Calculated properties

Pbca-HfO2 (antipolar orthorhombic polymorph), stress-free
functional: r2SCAN+rVV10
mean Bader net atomic charge on hafnium: 2.73 e
mean Bader net atomic charge on oxygen: -1.37 e